Calculated properties

Q: What does PBEsol on r2SCAN geometries give for a single In atom inserted into an amorphous SiCN:H network with 39 at.% H (in charge state +1, mean value across supercells) (remark: not checked against measurements; the glass is a bond-switching model)?
A: The migration barrier over 10 Å from the lowest-energy site is 1.04 eV.

Task: estimate the r2SCAN+rVV10 result for the band of the antisymmetric Hf-Cl stretch of Cl bonded to Hf (one mode per cell) at the reacting site after the step O-H* + HfCl4 → O-HfCl3* + HCl on hydroxylated α-Al2O3(0001), with 15.3 bridging OH per nm² (1.4 nm² cell) (remark: not checked against measurements; the product may have lower forms; less sure, as it couples to atoms that were held).
Answer: infrared intensity per cell for polarization perpendicular to the surface 1.7 km/mol

Q: What does DFT (r2SCAN) give for an O atom (bonded to 2 In and 2 Zn; 3.00 Å from the defect) at interstitial H (charge -1; as H on metal; nearest metals In at 1.7 Å, In at 2.1 Å, Zn at 2.9 Å, Ga at 3.0 Å and In at 3.1 Å) in amorphous InGaZnO_x (In/Ga/Zn molar ratio 4/2/3) (remark: such values missed their lab check; a learned potential made the glass; usually not the lowest form at this charge)?
A: The ¹⁷O QCC (C_Q) is 2.26 MHz and the η (EFG) is 0.49.

Task: estimate the rev-vdW-DF2 on r2SCAN+rVV10 geometries result for the reaction Al-O + NH3 → Al-NH2 + H-O of one molecule with one Al-O bond in HfAl2O5 in non-crystalline form (min. found across such bonds) (remark: the same calculation in r2SCAN+rVV10 missed its lab check on reaction energies; a learned potential made the glass; the search is unsure in glasses with a metal; includes a lasting rearrangement of the glass).
Answer: energy of reaction from the separated gas molecule and glass, negative when energetically favored 0.19 eV

Task: estimate the B2GP-PLYP-D3(BJ)//ωB97X-D3(BJ) result for the gas-phase dissociative ionization e⁻ + ZnEt(OMe) → Zn(OMe) + C2H5⁺ + 2 e⁻ (remark: not checked against measurements).
Answer: 0 K thermochemical limit for the reaction 10.98 eV

Task: estimate the r2SCAN+rVV10//rev-vdW-DF2 result for the dissociation step *CH2C → *CH2 + *C on the (211) facet of Rh (remark: not checked against measurements; the slab's lower magnetic state isn't used).
Answer: ΔrE for separately adsorbed species -0.04 eV

Q: What does DFT-PBEsol give for monoclinic HfO2 with a (-103) twin boundary (remark: not checked against measurements; a lower structure may exist; may depend on the cell's size)?
A: The separation work is 2.10 J m-2.

Task: estimate the PBE0-D3(BJ)/SMD//B3LYP-D4 result for the rupture of the Si–N linkage upon HF2⁻ attack on Si(NH2)F2–N(SiH3)2 (a molecular model of silicon nitride) in aqueous media (3 additional explicit H₂O, etchant at 1 mol L⁻¹, associative reaction path) (remark: this method missed its lab check).
Answer: Gibbs energy ΔG at 25 °C of the third intermediate (an adduct) referenced to infinitely separated reactants -30.8 kJ mol⁻¹, ΔG‡ of TS4 (H transfer) measured from the separated reactants at 25 °C 1.1 kJ mol⁻¹, relative Gibbs energy of intermediate 4 (adduct, 25 °C, separated reactants taken as zero) -34.5 kJ mol⁻¹, Gibbs energy at 25 °C of transition state 5 (2 hydrogen transfers) with respect to the infinitely separated reactants -5.2 kJ mol⁻¹, Gibbs energy change from the separated reactants to the fifth intermediate (adduct) at 25 °C -26.9 kJ mol⁻¹ and free-energy change at 25 °C on going from the separated reactants to the sixth transition state (cleavage of the Si-N bond) -13.3 kJ mol⁻¹

Task: estimate the transition-state theory on PBEsol with r2SCAN+rVV10's prefactor result for a single Mo adatom on Cu(100) with In in a quarter of its top layer (remark: not checked against measurements; the adatom is metastable, as it's lower once it enters or rearranges the surface; the adatom is partly embedded, or the surface buckles under it; functionals disagree on its spin; the added element's arrangement is assumed; the prefactor is assumed, and may be tenfold off).
Answer: single-path rate of place exchange between adatom and surface atom at 25 °C 1.4e+09 s⁻¹, single-path rate of place exchange between adatom and surface atom at 100 °C 6.2e+09 s⁻¹, single-path rate of place exchange between adatom and surface atom at 250 °C 3.3e+10 s⁻¹ and single-path rate of place exchange between adatom and surface atom at 400 °C 8.4e+10 s⁻¹

Task: estimate the hybrid DFT (HSE06) result for interstitial N in diamond cubic Si (space group Fd-3m) (with the pure elements as reservoirs) (remark: a lower state may be missing; not checked against measurements).
Answer: defect formation energy at mid-gap 1.57 eV, equilibrium charge state for a mid-gap Fermi level 0.00 e, E_f(q = +1, EF = E_VBM) 1.07 eV, E_f(q = 0, EF = E_VBM) 1.57 eV and E_f(q = -1, EF = E_VBM) 2.42 eV

Q: What does a collision-limit estimate on ωB97M-V//PBE0-D3(BJ) give for the gas-phase reaction In(hfac) → In + hfac (hfac: hexafluoroacetylacetonato) (remark: not checked against measurements; spin-orbit coupling is treated only roughly)?
A: The log10 of an upper bound on the high-pressure rate constant in s⁻¹ at 200 °C is -27.9, the log10 of an upper bound on the high-pressure rate constant in s⁻¹ at 300 °C is -20.0 and the log10 of an upper bound on the high-pressure rate constant in s⁻¹ at 400 °C is -14.4.

Task: estimate the r2SCAN+rVV10 result for HF-dosed β-Si3N4(0001) with 6.0 nm⁻² NH2 and 6.0 nm⁻² NH, at HF coverage 2.7 nm⁻² (surface unit cell of 1.50 nm²) (remark: from a provisional projection).
Answer: mean ICOHP per F–Si bond, added F with 1 Si neighbours -8.46 eV and average covalent bond order ICOBI between F and Si for newly added F bonded to 1 Si 0.61

Task: estimate the ωB97X-D3(BJ) result for gaseous Ru(C6H6) (name: (benzene)ruthenium).
Answer: Hirshfeld charge of the ruthenium atom 0.19 e, Hirshfeld charge on the benzene ligand -0.19 e, Hirshfeld spin population on the Ru atom 1.89 and Hirshfeld spin population on the benzene ligand 0.11

Q: What does DFT (r2SCAN) give for a freestanding 1.43-nm-thick (0001)-oriented thin film of hexagonal molybdenum phosphide (space group P-6m2) (9-layer slab, Mo-terminated on both sides)?
A: The density of states at the Fermi level is 0.503 states/(eV atom).

Task: estimate the B3LYP-D4/C-PCM with no outer waters result for the [Ga(C2H8N2)2(H2O)2]³⁺ complex in water (octahedral, singlet, ligand bound by 4 amine N; ligand, in any protonation state: ethylenediamine).
Answer: highest harmonic frequency 3805 cm-1

Task: estimate the r2SCAN-D4//ωB97X-D3(BJ) result for the ZrF3 + F⁻ channel of DEA to gaseous ZrF4 (remark: not checked against measurements).
Answer: 0 K thermochemical limit for the reaction 3.42 eV